Computed values

r2SCAN+rVV10 gives P21/c Pd7Se2(100) on P63/mmc Ru(0001) a W<sub>sep</sub> of 3.56 J/m², a minimum interfacial distance of 2.56 Å and a work function of the film minus that of the substrate of -0.195 eV.